formula	system	method	remark	thermochemical threshold energy at 0 K [eV]
gas-phase dissociative ionization e⁻ + Si(CH2SiMe3)F3 → Si(CH2SiMe3)F2 + F⁺ + 2 e⁻	-	CCSD(T)//ωB97X-D3(BJ)	not checked against measurements	24.42
dissociative electron ionisation of isolated YCl2(NiPr2) (products: YCl2, rearranged NiPr2⁺, 2 e⁻)	-	B2GP-PLYP-D3(BJ)//ωB97X-D3(BJ)	not checked against measurements	8.57
gas-phase dissociative electron attachment e⁻ + Al(OH)(Me-amd)2 → Al(Me-amd)2⁻ (rearranged) + OH	Me-amd: N,N'-dimethylacetamidinato	PBE0-D3(BJ)//ωB97X-D3(BJ)	not checked against measurements	5.24
gas-phase dissociative electron attachment e⁻ + WOCl4(NCMe) → WOCl3(NCMe)⁻ (rearranged) + Cl	NCMe: acetonitrile	ωB97M-V//ωB97X-D3(BJ)	not checked against measurements	-0.15
gas-phase ion-pair formation e⁻ + GaMe3(OMe2) → GaMe3⁻ + Me2O⁺ + e⁻	-	CCSD(T)//ωB97X-D3(BJ)	not checked against measurements	10.62
gas-phase ion-pair formation e⁻ + TaCl2(NMe2) → TaCl2⁻ + NMe2⁺ (rearranged) + e⁻	-	B2GP-PLYP-D3(BJ)//ωB97X-D3(BJ)	not checked against measurements; a ground state's spin is unsure	8.34
the gas-phase ion-pair formation e⁻ + YEt2(NH2) → YEt2⁺ + NH2⁻ + e⁻	-	PBE0-D3(BJ)//ωB97X-D3(BJ)	not checked against measurements	8.70
the gas-phase dissociative electron attachment e⁻ + Cr(CO)4(NMe3) → Cr(CO)4⁻ + NMe3	-	PBE0-D3(BJ)//ωB97X-D3(BJ)	not checked against measurements	-0.32
gas-phase ion-pair formation e⁻ + PH2(NMe2) → PH2⁻ + NMe2⁺ (rearranged) + e⁻	-	CCSD(T)//ωB97X-D3(BJ)	not checked against measurements	7.32
gas-phase dissociative ionization e⁻ + WO2(NMe2) → WO2 + NMe2⁺ (rearranged) + 2 e⁻	-	ωB97M-V//ωB97X-D3(BJ)	not checked against measurements; spin-contaminated	10.06
gas-phase dissociative electron attachment e⁻ + SbMe2(NEtMe) → SbMe(NEtMe)⁻ + CH3	-	CCSD(T)//ωB97X-D3(BJ)	not checked against measurements	1.46
gas-phase dissociative electron attachment e⁻ + VCl3(NHtBu) → VCl2(NHtBu)⁻ (rearranged) + Cl	-	ωB97M-V//ωB97X-D3(BJ)	not checked against measurements	1.18
gas-phase dissociative electron attachment e⁻ + Ni(OH)(hfac) → Ni(OH) + hfac⁻	hfac: hexafluoroacetylacetonato	ωB97M-V//ωB97X-D3(BJ)	not checked against measurements	0.32
gas-phase dissociative electron attachment e⁻ + CoFCl(tmeda) → CoF(tmeda)⁻ (as loosely held pieces) + Cl	tmeda: tetramethylethylenediamine	ωB97M-V//ωB97X-D3(BJ)	not checked against measurements	4.79
the gas-phase dissociative electron attachment e⁻ + PH2(NiPr2) → PH2 + NiPr2⁻	-	B2GP-PLYP-D3(BJ)//ωB97X-D3(BJ)	not checked against measurements	1.96
gas-phase ion-pair formation e⁻ + YCl2(NHtBu) → YCl2⁻ + NHtBu⁺ (rearranged) + e⁻	-	ωB97M-V//ωB97X-D3(BJ)	not checked against measurements	7.47
gas-phase dissociative ionization e⁻ + NbO(OH)(OiPr)2 → NbO(OiPr)2 + OH⁺ + 2 e⁻	-	B2GP-PLYP-D3(BJ)//ωB97X-D3(BJ)	not checked against measurements	18.09
gas-phase dissociative ionization e⁻ + GaCl3(OMe2) → GaCl2(OMe2)⁺ + Cl + 2 e⁻	-	CCSD(T)//ωB97X-D3(BJ)	not checked against measurements	11.00
gas-phase ion-pair formation e⁻ + HfEt(NMe2) → HfEt⁻ + NMe2⁺ (rearranged) + e⁻	-	B2GP-PLYP-D3(BJ)//ωB97X-D3(BJ)	not checked against measurements; the spin-orbit correction may lower a closed shell slightly too much	9.85
gas-phase ion-pair formation e⁻ + Te(NH2)(OtBu) → Te(OtBu)⁺ + NH2⁻ + e⁻	-	CCSD(T)//ωB97X-D3(BJ)	not checked against measurements	9.63
the gas-phase dissociative ionization e⁻ + MoCl5(thf) → MoCl5 + THF⁺ + 2 e⁻	thf: tetrahydrofuran	PBE0-D3(BJ)//ωB97X-D3(BJ)	not checked against measurements	9.89
gas-phase dissociative ionization e⁻ + Pt(C2Me2)(CO)2 → Pt(C2Me2)(CO) + CO⁺ + 2 e⁻	C2Me2: 2-butyne	B2GP-PLYP-D3(BJ)//ωB97X-D3(BJ)	not checked against measurements	15.39
dissociative attachment of a free electron to gas-phase Si(tBu)F3, producing SiF3 and the t-butyl anion	-	CCSD(T)//ωB97X-D3(BJ)	not checked against measurements	4.00
gas-phase electron-impact dissociative ionization Mn(SiH3)(CO)5 + e⁻ → CO⁺ + Mn(SiH3)(CO)4 + 2e⁻	-	B2GP-PLYP-D3(BJ)//ωB97X-D3(BJ)	not checked against measurements	16.41